DFT-PBEsol predicts that Ge3Sn3N8 (space group R-3m) has a bulk modulus B of 198 GPa. DFT-PBE gives rhombohedral GaBAsSb (space group R3m, no. 160) a bulk modulus B of 74 GPa.